| Formula | System | Method | EA [eV] |
|---|---|---|---|
| GeS | sheet, +0.75% biaxial strain in its plane | PBE+D3(BJ) | 3.3 |
| ZrSSe | two-dimensional crystal | vdW-DF2 | 5.5 |